Simulation summary

DFT (r2SCAN) predicts that KUS3 (Pnma) has a bulk modulus of 46 GPa.

DFT (r2SCAN) gives PtAlO2 (R-3m) a width of the hyperbolic range of photon energy of 1.48 eV, a chroma C* of 8, a lightness L* of 62, a redness a* of 8, a yellowness b* of -1 and a least plasma energy over polarisations of 0.49 eV.